Relaxed structures from a DFT study of the reaction Ge2H6(g) → GeH3* + GeH3* (dissociative adsorption) at the two atoms of one dimer (bare Si and bare Si) on otherwise H-covered Si0.75Ge0.25(001)-2×1

They can include metastable forms and reference structures, such as a clean host or a free molecule. Learned potentials proposed many of the starting structures, and made any amorphous part.

A slab (Ge29H52Si85), relaxed in r2SCAN+rVV10 with the first 64 atoms held:
166
Lattice="15.5313 0 0 0 15.5313 0 0 0 27.5" pbc="T T F"
H 1.941 0.808 6.032
H 5.824 0.808 6.032
H 9.707 0.808 6.032
H 13.59 0.77 6
H 1.941 3.074 6.032
H 5.824 3.074 6.032
H 9.707 3.074 6.032
H 13.59 3.112 6
H 1.941 4.691 6.032
H 5.824 4.691 6.032
H 9.707 4.653 6
H 13.59 4.653 6
H 1.941 6.957 6.032
H 5.824 6.957 6.032
H 9.707 6.995 6
H 13.59 6.995 6
H 1.941 8.536 6
H 5.824 8.574 6.032
H 9.707 8.574 6.032
H 13.59 8.574 6.032
H 5.824 10.84 6.032
H 9.707 10.84 6.032
H 13.59 10.84 6.032
H 1.941 10.878 6
H 1.941 12.457 6.032
H 5.824 12.457 6.032
H 9.707 12.457 6.032
H 13.59 12.457 6.032
H 1.941 14.723 6.032
H 5.824 14.723 6.032
H 9.707 14.723 6.032
H 13.59 14.723 6.032
Si 1.941 1.941 7
Si 5.824 1.941 7
Si 9.707 1.941 7
Ge 13.59 1.941 7
Si 1.941 5.824 7
Si 5.824 5.824 7
Ge 9.707 5.824 7
Ge 13.59 5.824 7
Ge 1.941 9.707 7
Si 5.824 9.707 7
Si 9.707 9.707 7
Si 13.59 9.707 7
Si 1.941 13.59 7
Si 5.824 13.59 7
Si 9.707 13.59 7
Si 13.59 13.59 7
Si 0 1.941 8.373
Ge 3.883 1.941 8.373
Si 7.766 1.941 8.373
Si 11.649 1.941 8.373
Ge 0 5.824 8.373
Si 3.883 5.824 8.373
Si 7.766 5.824 8.373
Si 11.649 5.824 8.373
Si 0 9.707 8.373
Si 3.883 9.707 8.373
Si 7.766 9.707 8.373
Si 11.649 9.707 8.373
Ge 0 13.59 8.373
Ge 3.883 13.59 8.373
Si 7.766 13.59 8.373
Si 11.649 13.59 8.373
Si 7.734 0 9.731
Si 3.903 3.909 9.745
Si 7.709 3.885 9.711
Si 11.697 3.881 9.707
Si 15.504 3.857 9.747
Si 0.006 7.792 9.735
Si 3.906 7.768 9.725
Si 0 11.623 9.736
Si 3.901 11.623 9.738
Si 7.757 11.648 9.712
Si 11.665 11.649 9.71
Ge 11.679 -0.001 9.765
Si 15.502 0.025 9.751
Ge 7.723 7.764 9.766
Ge 11.656 7.767 9.752
Ge 3.912 15.528 9.812
Si 1.936 3.884 11.021
Ge 9.705 3.88 11.011
Si 1.953 7.769 11.02
Si 1.95 11.638 11.025
Si 9.712 11.653 10.996
Si 9.673 15.529 11.041
Si 1.903 0.006 11.065
Si 9.698 7.773 11.086
Si 13.619 0.009 11.207
Si 13.585 3.845 11.159
Si 5.817 3.895 11.155
Si 5.78 7.766 11.185
Ge 13.628 7.793 11.204
Ge 5.838 11.656 11.189
Ge 13.595 11.655 11.178
Si 5.864 15.51 11.209
Si 1.93 1.957 12.345
Si 1.926 5.825 12.331
Si 1.946 9.702 12.343
Si 9.687 9.735 12.345
Si 1.941 13.58 12.34
Si 9.688 13.58 12.318
Si 9.7 1.924 12.355
Si 9.69 5.83 12.371
Si 13.556 1.941 12.586
Ge 5.797 1.953 12.593
Ge 5.806 5.826 12.616
Ge 13.602 5.785 12.617
Si 13.605 9.726 12.638
Si 5.842 13.606 12.621
Si 13.629 13.613 12.593
Ge 5.853 9.673 12.66
Si 11.523 1.94 13.83
Si 3.727 1.972 13.845
Si 3.722 5.824 13.846
Si 0.124 9.711 13.844
Si 11.54 9.749 13.822
Si 0.123 13.577 13.84
Si 3.776 13.594 13.816
Si 7.895 13.568 13.838
Ge 11.553 13.594 13.834
Ge 7.878 1.925 13.902
Ge 0.078 1.957 13.868
Si 0.14 5.822 13.861
Si 11.522 5.789 13.851
Ge 7.898 5.938 13.941
Si 7.943 9.637 13.914
Si 3.746 9.674 13.859
Si 10.668 7.78 14.775
Si 8.48 11.633 15.05
Ge 3.149 0.002 15.08
Si 10.916 0.019 15.068
Si 0.74 3.912 15.099
Si 3.142 3.897 15.07
Si 10.947 3.864 15.078
Si 0.717 7.772 15.057
Si 3.124 7.752 15.069
Si 0.71 11.647 15.061
Ge 3.158 11.648 15.083
Si 10.889 11.64 15.071
Si 0.705 15.503 15.069
Si 8.513 15.474 15.083
Ge 8.509 3.909 15.17
Si 8.38 7.827 15.407
H 11.651 7.918 16.268
H 11.559 3.852 16.442
H 0.169 7.772 16.448
H 11.464 0.016 16.458
H 0.206 3.927 16.494
H 3.698 3.895 16.456
H 3.651 7.741 16.466
H 0.168 11.644 16.453
H 11.446 11.631 16.459
H 3.702 11.67 16.52
H 7.963 11.682 16.451
H 7.995 15.445 16.483
H 0.172 15.488 16.464
H 3.703 15.526 16.513
H 8.017 3.875 16.627
H 10.581 6.164 17.651
Ge 11.352 7.466 17.785
H 9.397 10.053 17.772
H 12.772 7.2 18.29
Ge 10.201 9.306 18.818
H 11.253 10.212 19.446
H 9.291 8.739 19.897

A slab (Ge29H52Si85), relaxed in r2SCAN+rVV10 with the first 64 atoms held:
166
Lattice="15.5313 0 0 0 15.5313 0 0 0 27.5" pbc="T T F"
H 1.941 0.808 6.032
H 5.824 0.808 6.032
H 9.707 0.808 6.032
H 13.59 0.77 6
H 1.941 3.074 6.032
H 5.824 3.074 6.032
H 9.707 3.074 6.032
H 13.59 3.112 6
H 1.941 4.691 6.032
H 5.824 4.691 6.032
H 9.707 4.653 6
H 13.59 4.653 6
H 1.941 6.957 6.032
H 5.824 6.957 6.032
H 9.707 6.995 6
H 13.59 6.995 6
H 1.941 8.536 6
H 5.824 8.574 6.032
H 9.707 8.574 6.032
H 13.59 8.574 6.032
H 5.824 10.84 6.032
H 9.707 10.84 6.032
H 13.59 10.84 6.032
H 1.941 10.878 6
H 1.941 12.457 6.032
H 5.824 12.457 6.032
H 9.707 12.457 6.032
H 13.59 12.457 6.032
H 1.941 14.723 6.032
H 5.824 14.723 6.032
H 9.707 14.723 6.032
H 13.59 14.723 6.032
Si 1.941 1.941 7
Si 5.824 1.941 7
Si 9.707 1.941 7
Ge 13.59 1.941 7
Si 1.941 5.824 7
Si 5.824 5.824 7
Ge 9.707 5.824 7
Ge 13.59 5.824 7
Ge 1.941 9.707 7
Si 5.824 9.707 7
Si 9.707 9.707 7
Si 13.59 9.707 7
Si 1.941 13.59 7
Si 5.824 13.59 7
Si 9.707 13.59 7
Si 13.59 13.59 7
Si 0 1.941 8.373
Ge 3.883 1.941 8.373
Si 7.766 1.941 8.373
Si 11.649 1.941 8.373
Ge 0 5.824 8.373
Si 3.883 5.824 8.373
Si 7.766 5.824 8.373
Si 11.649 5.824 8.373
Si 0 9.707 8.373
Si 3.883 9.707 8.373
Si 7.766 9.707 8.373
Si 11.649 9.707 8.373
Ge 0 13.59 8.373
Ge 3.883 13.59 8.373
Si 7.766 13.59 8.373
Si 11.649 13.59 8.373
Si 7.736 0 9.732
Si 3.897 3.908 9.742
Si 7.709 3.885 9.711
Si 11.695 3.882 9.71
Si 15.501 3.857 9.748
Si 0.005 7.792 9.735
Si 3.903 7.768 9.724
Si 3.895 11.625 9.735
Si 7.76 11.647 9.712
Si 11.665 11.649 9.712
Si 15.528 11.622 9.737
Ge 11.681 -0.002 9.765
Si 15.503 0.026 9.751
Ge 7.728 7.764 9.765
Ge 11.664 7.767 9.75
Ge 3.913 15.528 9.814
Si 1.933 3.884 11.022
Ge 9.701 3.882 11.015
Si 1.952 7.769 11.021
Si 1.947 11.639 11.025
Si 9.712 11.648 11.003
Si 9.675 15.528 11.042
Si 1.903 0.006 11.065
Si 5.813 3.887 11.146
Si 9.705 7.772 11.08
Si 13.621 0.009 11.207
Si 13.584 3.847 11.162
Si 5.782 7.766 11.176
Ge 13.633 7.792 11.211
Ge 5.833 11.668 11.177
Ge 13.594 11.651 11.183
Si 5.867 15.51 11.212
Si 1.93 1.957 12.346
Si 1.922 5.824 12.333
Si 1.943 9.703 12.344
Si 9.728 9.728 12.345
Si 1.941 13.581 12.341
Si 9.691 13.579 12.322
Si 9.706 1.923 12.358
Si 9.719 5.834 12.367
Si 13.558 1.94 12.585
Ge 5.797 1.953 12.597
Ge 5.786 5.82 12.597
Ge 13.598 5.783 12.624
Ge 5.829 9.683 12.637
Si 13.6 9.726 12.647
Si 5.844 13.606 12.626
Si 13.631 13.613 12.591
Si 11.529 1.941 13.834
Si 3.726 1.972 13.847
Si 3.717 5.821 13.847
Si 0.124 9.71 13.846
Si 11.545 9.709 13.848
Si 0.124 13.577 13.842
Si 3.775 13.594 13.818
Si 7.899 13.571 13.844
Ge 11.557 13.592 13.835
Ge 7.882 1.921 13.901
Ge 0.079 1.957 13.869
Si 0.138 5.824 13.865
Si 11.521 5.822 13.86
Ge 7.886 5.858 13.897
Si 3.741 9.678 13.862
Si 7.93 9.717 13.855
Ge 3.148 0.002 15.082
Si 10.924 0.018 15.07
Si 0.739 3.913 15.102
Si 3.141 3.895 15.073
Si 10.981 3.878 15.076
Si 0.721 7.773 15.06
Si 3.126 7.752 15.067
Si 8.543 7.824 15.107
Si 10.949 7.772 15.069
Si 0.708 11.646 15.063
Si 8.514 11.649 15.064
Si 10.922 11.63 15.072
Ge 3.156 11.651 15.088
Si 0.704 15.503 15.071
Si 8.521 15.476 15.089
Ge 8.543 3.886 15.181
H 11.57 3.859 16.448
H 11.47 0.014 16.459
H 0.208 3.925 16.497
H 3.703 3.896 16.456
H 3.65 7.739 16.464
H 0.192 7.776 16.455
H 0.166 11.644 16.454
H 3.706 11.669 16.522
H 7.978 11.655 16.458
H 11.455 11.651 16.467
H 8 15.449 16.487
H 0.172 15.488 16.465
H 3.704 15.527 16.514
H 8.017 3.879 16.624
H 13.275 7.203 17.247
Ge 11.831 7.701 17.273
Ge 7.685 7.894 17.318
H 6.201 8.256 17.28
H 11.802 9.076 17.936
H 7.836 6.544 18.014
H 11.008 6.739 18.128
H 8.416 8.949 18.147

A slab (Ge29H52Si85), relaxed in r2SCAN+rVV10 with the first 64 atoms held:
166
Lattice="15.5313 0 0 0 15.5313 0 0 0 27.5" pbc="T T F"
H 1.941 0.808 6.032
H 5.824 0.808 6.032
H 9.707 0.808 6.032
H 13.59 0.77 6
H 1.941 3.074 6.032
H 5.824 3.074 6.032
H 9.707 3.074 6.032
H 13.59 3.112 6
H 1.941 4.691 6.032
H 5.824 4.691 6.032
H 9.707 4.653 6
H 13.59 4.653 6
H 1.941 6.957 6.032
H 5.824 6.957 6.032
H 9.707 6.995 6
H 13.59 6.995 6
H 1.941 8.536 6
H 5.824 8.574 6.032
H 9.707 8.574 6.032
H 13.59 8.574 6.032
H 5.824 10.84 6.032
H 9.707 10.84 6.032
H 13.59 10.84 6.032
H 1.941 10.878 6
H 1.941 12.457 6.032
H 5.824 12.457 6.032
H 9.707 12.457 6.032
H 13.59 12.457 6.032
H 1.941 14.723 6.032
H 5.824 14.723 6.032
H 9.707 14.723 6.032
H 13.59 14.723 6.032
Si 1.941 1.941 7
Si 5.824 1.941 7
Si 9.707 1.941 7
Ge 13.59 1.941 7
Si 1.941 5.824 7
Si 5.824 5.824 7
Ge 9.707 5.824 7
Ge 13.59 5.824 7
Ge 1.941 9.707 7
Si 5.824 9.707 7
Si 9.707 9.707 7
Si 13.59 9.707 7
Si 1.941 13.59 7
Si 5.824 13.59 7
Si 9.707 13.59 7
Si 13.59 13.59 7
Si 0 1.941 8.373
Ge 3.883 1.941 8.373
Si 7.766 1.941 8.373
Si 11.649 1.941 8.373
Ge 0 5.824 8.373
Si 3.883 5.824 8.373
Si 7.766 5.824 8.373
Si 11.649 5.824 8.373
Si 0 9.707 8.373
Si 3.883 9.707 8.373
Si 7.766 9.707 8.373
Si 11.649 9.707 8.373
Ge 0 13.59 8.373
Ge 3.883 13.59 8.373
Si 7.766 13.59 8.373
Si 11.649 13.59 8.373
Si 7.736 0 9.732
Si 3.898 3.908 9.742
Si 7.711 3.886 9.712
Si 11.696 3.882 9.71
Si 15.502 3.857 9.748
Si 0.005 7.792 9.735
Si 3.903 7.768 9.724
Si 3.894 11.625 9.735
Si 7.758 11.648 9.712
Si 11.664 11.649 9.713
Si 15.527 11.622 9.737
Ge 11.681 -0.002 9.765
Si 15.503 0.026 9.751
Ge 7.729 7.764 9.765
Ge 11.665 7.767 9.75
Ge 3.913 15.528 9.814
Si 1.935 3.884 11.021
Ge 9.703 3.883 11.017
Si 1.952 7.769 11.021
Si 1.946 11.638 11.025
Si 9.71 11.65 11.001
Si 9.676 15.528 11.042
Si 1.903 0.006 11.065
Si 5.814 3.887 11.146
Si 9.705 7.772 11.08
Si 13.621 0.008 11.208
Si 13.584 3.847 11.162
Si 5.782 7.766 11.175
Ge 13.633 7.792 11.211
Ge 5.832 11.668 11.177
Ge 13.594 11.651 11.183
Si 5.867 15.51 11.211
Si 1.93 1.957 12.346
Si 1.926 5.824 12.332
Si 1.94 9.702 12.345
Si 9.722 9.729 12.342
Si 1.94 13.58 12.341
Si 9.691 13.58 12.322
Si 9.706 1.923 12.357
Si 9.726 5.835 12.371
Si 13.558 1.94 12.585
Ge 5.797 1.952 12.596
Ge 5.787 5.82 12.596
Ge 13.599 5.782 12.624
Ge 5.828 9.683 12.636
Si 13.597 9.726 12.647
Si 5.843 13.606 12.625
Si 13.63 13.612 12.592
Si 11.529 1.942 13.834
Si 3.727 1.971 13.846
Si 3.719 5.821 13.849
Si 0.121 9.71 13.849
Si 11.537 9.711 13.841
Si 0.124 13.576 13.842
Si 3.775 13.594 13.818
Si 7.898 13.571 13.844
Ge 11.557 13.592 13.837
Ge 7.882 1.919 13.901
Ge 0.079 1.957 13.869
Si 0.141 5.822 13.861
Si 11.527 5.824 13.869
Ge 7.889 5.858 13.893
Si 3.739 9.678 13.86
Si 7.926 9.716 13.857
Ge 3.149 0.002 15.082
Si 10.924 0.019 15.07
Si 0.74 3.913 15.101
Si 3.143 3.894 15.073
Si 10.982 3.876 15.079
Si 0.721 7.77 15.058
Si 3.126 7.751 15.066
Si 8.543 7.82 15.107
Si 10.949 7.779 15.069
Si 0.708 11.645 15.065
Ge 3.156 11.65 15.087
Si 8.511 11.649 15.064
Si 10.92 11.629 15.071
Si 0.704 15.502 15.071
Si 8.521 15.475 15.089
Ge 8.543 3.886 15.179
H 11.471 0.015 16.459
H 11.568 3.85 16.452
H 0.207 3.927 16.496
H 3.702 3.894 16.457
H 3.649 7.742 16.464
H 0.196 7.764 16.455
H 0.169 11.645 16.458
H 11.454 11.641 16.465
H 3.709 11.667 16.52
H 7.975 11.658 16.457
H 8 15.45 16.488
H 0.173 15.488 16.465
H 3.705 15.526 16.514
H 8.008 3.883 16.62
H 13.298 8.277 17.243
H 6.175 7.653 17.293
Ge 7.692 7.832 17.321
Ge 11.835 7.84 17.272
H 11.751 6.466 17.932
H 8.012 9.147 18.026
H 8.304 6.696 18.138
H 11.059 8.836 18.131
